- m-HfO₂, Al_Hf–W_Hf, charge -1, spin 1, about C1 symmetry, nucleus: Hf with 7 O at 2.03 to 2.26 Å, 3.57 Å from the atom with the most spin: DFT-HSE06 (remark: hardly checked against measurements for such a metal; the isotropic part lacks core polarization) ¹⁷⁷Hf Fermi contact hyperfine interaction 5.40 MHz, ¹⁷⁷Hf anisotropic hyperfine parameter b (A∥ = a + 2b) 0.28 MHz